DFT results

Crystal & Case & Functional & Remark & Initial-state O 1s binding-energy shift (relative to its element's mean in the defect-free film) [eV] & Initial-state O 1s binding-energy shift (relative to the same atom without the defect) [eV] \\
\hline
InGaZnO$_4$ (amorphous) & O atom (neighbours Ga at 1.87 Å (which has 4 O), In at 2.16 Å (5 O), Zn at 2.26 Å (5 O), In at 2.34 Å (5 O); 2.39 Å from the defect) at an O vacancy (charge +2; the missing O was bonded to 3 In and 1 Zn; nearest metals Zn at 1.7 Å, In at 2.2 Å, In at 2.3 Å, Ga at 3.1 Å and Ga at 3.3 Å) & r2SCAN & not checked against measurements; a learned potential made the glass; includes a lasting rearrangement of the glass; without the cell's charged background, about 0.2 eV higher per unit of positive charge; with the core hole its sign may differ & 0.45 & 0.52 \\